Task: estimate the PBE result for a Sr2LiGe3(010) slab in Pnnm, no. 58 (17.6 Å thick film) (remark: doubtful: it includes the strain energy of another functional's geometry).
Answer: surface energy 0.42 J/m2

Task: estimate the PBEsol result for the (010) face of lautite (CuAsS) (7.5 Å thick film).
Answer: surface energy 0.51 J/m2

Q: What does revPBE+D3(BJ) give for a β-GaInO3(100) slab (6.5 Å thick film) (remark: doubtful: it includes the strain energy of another functional's geometry)?
A: The surface energy is 0.72 J/m2.

Q: What does PBEsol give for a SnSrP(100) slab in P4/nmm, no. 129 (6.5 Å thick film)?
A: The surface energy is 0.74 J/m2.

Task: estimate the SevenNet-l3i5 (machine-learned potential) result for a NbTaMgO6(101) slab in P-42_1m, no. 113 (8.4 Å thick film).
Answer: surface energy 0.98 J/m2

Q: What does EAM (force field) give for the (11-20) surface of PdAu in R-3m (5.6 Å film)?
A: The surface energy is 1.42 J/m2.

Task: estimate the PBE result for the (100) surface of rutile VO2 in P42/mnm (4.6 Å film).
Answer: surface energy 0.59 J/m2

Q: What does PBE+U give for a magnesium metatitanate(100) slab in C2/m, no. 12 (12.7 Å thick film) (remark: doubtful: it includes the strain energy of another functional's geometry)?
A: The surface energy is 0.34 J/m2.

Task: estimate the MACE-MPA-0 (machine-learned potential) result for the (010) surface of SnGeN2 in Ima2 (7.8 Å film).
Answer: surface energy 0.72 J/m2

Q: What does PBEsol give for an InSc2N3(100) slab in C2/m, no. 12 (9.6 Å thick film)?
A: The surface energy is 2.14 J/m2.

Task: estimate the PET-MAD-S 1.6 (machine-learned potential) result for a NbLaBa2O6(010) slab in C2/m, no. 12 (9.2 Å thick film).
Answer: surface energy 1.25 J/m2

Task: estimate the r2SCAN result for a MoW(010) slab in Cmmm, no. 65 (9.0 Å thick film) (remark: doubtful: it includes the strain energy of another functional's geometry).
Answer: surface energy 3.25 J/m2

Task: estimate the PBE result for a zinc-blende indium(III) phosphide(110) slab (6.3 Å thick film).
Answer: surface energy 0.62 J/m2
Measurements on the (110) surface of InP (F-43m) find a surface energy of 0.86 J/m² (single crystal, (110) face, indentation bend fracture).

Q: What does PBE give for a Mo3WN2(100) slab in Imm2, no. 44 (4.2 Å thick film) (remark: doubtful: it includes the strain energy of another functional's geometry)?
A: The surface energy is 2.04 J/m2.

Q: What does PBE give for the (001) surface of NaLuO2 in I41/amd (7.5 Å film)?
A: The surface energy is 0.81 J/m2.

Q: What does PBEsol give for a TaTiGe2Si2(110) slab in F222, no. 22 (8.5 Å thick film)?
A: The surface energy is 2.34 J/m2.

Task: estimate the PBE+D3 result for a wurtzite zinc(II) sulfide(10-10) slab (10.0 Å thick film) (remark: doubtful: it includes the strain energy of another functional's geometry).
Answer: surface energy 0.63 J/m2

Task: estimate the LDA result for a Ni2GeSi(010) slab in Pmn2_1, no. 31 (10.5 Å thick film) (remark: doubtful: it includes the strain energy of another functional's geometry).
Answer: surface energy 2.18 J/m2

Task: estimate the LDA result for a MoTiN(110) slab in I4_1md, no. 109 (4.4 Å thick film) (remark: doubtful: it includes the strain energy of another functional's geometry).
Answer: surface energy 3.15 J/m2

Q: What does PET-OMAD-S (machine-learned potential) give for a CSi3(11-20) slab in P3m1, no. 156 (5.1 Å thick film)?
A: The surface energy is 1.01 J/m2.

Task: estimate the SevenNet-l3i5+D3(BJ) (machine-learned potential) result for a GaInPAs(100) slab in Pmn2_1, no. 31 (6.2 Å thick film).
Answer: surface energy 0.82 J/m2

Task: estimate the PBEsol result for a zinc germanate(110) slab in I-42d, no. 122 (7.6 Å thick film).
Answer: surface energy 0.92 J/m2

Q: What does PET-OMat-S (machine-learned potential) give for a CuBa2O3(001) slab in Immm, no. 71 (19.5 Å thick film)?
A: The surface energy is 0.37 J/m2.

Q: What does PBEsol give for an IrMn3(0001) slab in P6_3/mmc, no. 194 (4.0 Å thick film) (remark: doubtful)?
A: The surface energy is 2.94 J/m2.

Task: estimate the PBE+D3 result for an Al2InN3(11-20) slab in P3m1, no. 156 (4.9 Å thick film) (remark: doubtful: it includes the strain energy of another functional's geometry).
Answer: surface energy 2.04 J/m2

Q: What does PBE+D3(BJ) give for a K2ClBr(11-20) slab in R-3m, no. 166 (6.8 Å thick film) (remark: doubtful: it includes the strain energy of another functional's geometry)?
A: The surface energy is 0.35 J/m2.

Task: estimate the PBE result for an yttrium niobate(100) slab in P2_1, no. 4 (10.2 Å thick film) (remark: doubtful: it includes the strain energy of another functional's geometry).
Answer: surface energy 0.92 J/m2

Task: estimate the PBEsol result for a NiFe5(010) slab in Cmmm, no. 65 (7.8 Å thick film).
Answer: surface energy 2.75 J/m2

Q: What does PET-MAD-S 1.6 (machine-learned potential) give for a GaB2As3(110) slab in Cmc2_1, no. 36 (16.1 Å thick film)?
A: The surface energy is 0.93 J/m2.

Q: What does PET-OMAD-S (machine-learned potential) give for an In2PSb(11-20) slab in R-3m, no. 166 (4.0 Å thick film)?
A: The surface energy is 0.49 J/m2.

Q: What does PBE give for a Zr3CN2(001) slab in I4/mmm, no. 139 (7.0 Å thick film)?
A: The surface energy is 1.19 J/m2.

Task: estimate the RPBE result for a W3Ge2Si4(010) slab in C2/m, no. 12 (9.2 Å thick film) (remark: doubtful: it includes the strain energy of another functional's geometry).
Answer: surface energy 1.86 J/m2